Calculated properties

We ran vdW-DF3-opt2 on the (110) Ba₃SrCa₂ surface (space group P4/mmm, No. 123) (13.2-Å-thick slab) and found that its DOS near EF (about ±0.2 eV) is 1.650 states/eV per atom.

When Bi substituting for Sn (BiSn) in SnSi₃Ge₄ (space group Fmm2, No. 42) (1/4 substitution) is calculated with DFT-LDA (remark: doubtful: it includes the strain energy of another functional's geometry), the substitutional energy is 0.95 eV.

When Cr substituting for Mo in TiTaWMo (space group F-43m) (1 in 8) is calculated with r2SCAN meta-GGA, the lattice parameter a is 6.382 Å, the mean distance between the dopant and its 8 nearest neighbours is 2.769 Å and the per-atom volume change ΔV/V0 is -0.193 %.

We ran rMS-RPBEl on the (110) Sc₂RhZn surface (space group Fm-3m, No. 225) (11.5-Å-thick slab) (remark: doubtful: it includes the strain energy of another functional's geometry) and found that its surface formation energy is 1.33 J m-2.

When Mn substituting for vanadium (Mn_{V}) in V₂Ru₃ (space group I4/mmm, No. 139) (1/10 substitution) is calculated with GGA-PBEsol, the DOS near EF (about ±0.4 eV) is 0.895 states/eV per atom, the spin polarisation near the Fermi level is 1.43 %, the total spin moment ms of the cell is 3.045 μ_B and the largest atomic spin magnetic moment is 2.883 μ_B.

When a neutral Li vacancy (site 1 of 2) in Li2CaThTe4 (space group P2/m) (32-atom cell) is calculated with r2SCAN meta-GGA, the average nearest-neighbor outward relaxation at the defect site is 0.038 Å and the maximum host-atom displacement Δr_max is 0.060 Å.

When a neutral Ge vacancy (VGe) (site 3 of 5) in Ge₁₅Si (space group Fmm2, No. 42) (germanium-rich, 32 atoms/cell) is calculated with SevenNet-0 (machine-learned potential), the defect formation energy is 1.37 eV.

We ran GGA-PBEsol on Cr substituting for Sc (CrSc) in perovskite YScO₃ (1/8 substitution) and found that its substitutional energy is 4.03 eV.

We ran SevenNet-0 (machine-learned potential) on a neutral Zr vacancy (VZr) (next to 2 Sc and 9 Zr) in ScZr₇ (space group Immm, No. 71) (zirconium-rich, 24 atoms/cell) and found that its defect formation energy is 0.88 eV.

We ran r²SCAN+rVV10 on the (100) BeCdSn₂As₄ surface (space group I-4, No. 82) (5.8-Å-thick slab) and found that its valence band maximum below the vacuum level is 4.91 eV.

When the (101) TaAl₆ surface (space group I4/mmm, No. 139) (8.4-Å-thick slab) is calculated with MACE-MPA-0 (machine-learned potential), the surface formation energy is 1.20 J m-2.

When CrMoRu6 (space group P-6m2) is calculated with DFT-LDA, the volume is 13.1 Å3/atom.

We ran N12 on Pb substituting for vanadium (Pb_{V}) in A15 V₃Ir (space group Pm-3n, No. 223) (1/24 substitution) and found that its DOS near EF (about ±0.4 eV) is 0.906 states/eV per atom.

We ran HISS+SOC on GaBNP (space group C2/m, No. 12) and found that its calculated band-gap energy is 2.44 eV.

When IrCu2Al9 (space group P4/mmm) is calculated with r2SCAN meta-GGA, the lattice parameter a is 3.870 Å and the unit-cell parameter c is 11.65 Å.

We ran vdW-DF-C09 on MoCr2 (space group Fd-3m) and found that its DOS near EF (about ±0.4 eV) is 1.333 states/eV per atom.

When In₂SiS₂Se (space group P-1, No. 2) is calculated with HISS, the calculated minimum vertical band gap is 2.183 eV and the harmonic average of the effective mass of holes over crystal directions is 0.667 m0.

When a neutral Cu vacancy in AuCuAl (space group Ama2) (36-atom cell) is calculated with r2SCAN meta-GGA, the DOS near EF (about ±0.4 eV) is 0.253 states/eV per atom.

We ran PET-OMat-S (machine-learned potential) on MnFe₄Co₆Ge (space group Imm2, No. 44) and found that its formation enthalpy is -0.10 eV atom⁻¹.

We ran rVV10 on Pt₂Se₃Te (space group Pm, No. 6) and found that its DOS near EF (about ±0.4 eV) is 0.340 states/eV per atom.

When the (11-20) RaCa₂Sb₂ surface (space group P-3m1, No. 164) (10.3-Å-thick slab) is calculated with HISS+SOC, the calculated band-gap energy is 1.71 eV.

We ran PET-OMat-S (machine-learned potential) on the (10-10) surface of Ta2AlC MAX phase (space group P63/mmc) (13.3 Å film) and found that its surface formation energy is 2.85 J m-2.

When Mg₃Zr₄ (space group I4/mmm, No. 139) is calculated with EAM (force field) (remark: without LO-TO splitting), the maximum zone-center phonon frequency (no LO-TO splitting) is 293 cm^-1.

We ran r²SCAN+rVV10 on a neutral Te-on-Se antisite (site 2 of 3) in Ge8SSe3Te4 (space group Pm) (32-atom cell) and found that its average nearest-neighbor outward relaxation at the defect site is 0.124 Å and its maximum host-atom displacement Δr_max is 0.133 Å.